Calculated properties

chalcopyrite CdSiP2, Te_P, 1/16 substitution by r2SCAN meta-GGA -> substitution energy E_sub 1.63 eV
Sc5CN4(001) surface (space group I4/m, #87), 6.7 Å thick film by r2SCAN meta-GGA -> electronic density of states near the Fermi level (within about 0.2 eV) 0.391 states/eV per atom
ZrIrPtZn (space group I-4m2, #119) by PET-OMAD-S (machine-learned potential) -> elastic stiffness constant C44 87.19 GPa, Poisson's ratio (Voigt–Reuss–Hill average) 0.339, vL (polycrystal) 4.496 km/s, vt (polycrystal) 2.221 km/s, elastic Debye temperature θD 297.2 K
In2Bi2Te5 (space group P-3m1, #164), Zn_In, 1/8 substitution by r2SCAN+D3(BJ) -> a 4.333 Å, lattice constant c 18.02 Å, ⟨dNN⟩ (dopant site, 3-fold coordination) 2.578 Å, volume change per atom 0.227 %
NbRh2Pt (space group P4/mmm), neutral Rh-on-Nb antisite, 32-atom cell by r2SCAN meta-GGA -> mean radial shift ⟨Δr⟩ of the defect's first neighbours (negative if inward) 0.009 Å, largest atomic shift in the host crystal 0.020 Å
La2Pd3AuAs4 (space group P-4m2, #115) by MS0 -> electronic density of states near the Fermi level (within about 0.4 eV) 0.348 states/eV per atom
Ga3Al4N7 (space group C2/m, #12), V_Al^0 (site 1 of 2), pure-element reservoirs, 42-atom supercell by r2SCAN+rVV10 (remark: doubtful: it includes the strain energy of another functional's geometry) -> E_form 7.76 eV
Ti4AuIn3 (space group P4/mmm), Al substituting for In (site 2 of 2), 1 in 12 by HSE06 hybrid DFT -> electronic density of states near the Fermi level (within about 0.4 eV) 0.624 states/eV per atom